compound; space group; functional; result
TcPdO₅; P1, #1; HSE06; computed band gap Eg 2.27 eV
MgVAs2O7; P21/c; HSE06; computed minimum direct band gap 3.66 eV
InAu₅Cu₆; Cmmm, #65; r2SCAN; "R at λ = 450 nm 50 %; R at λ = 550 nm 65 %; R at λ = 633 nm 83 %; R at λ = 650 nm 86 %"
SnCs₃Te₃; C2/c, #15; r2SCAN+rVV10; "band center ε_5s − E_VBM of occupied Te states -9.89 eV; Te 5p orbital occupancy per atom 4.9; band center ε_5p − E_VBM of occupied Te states -1.09 eV"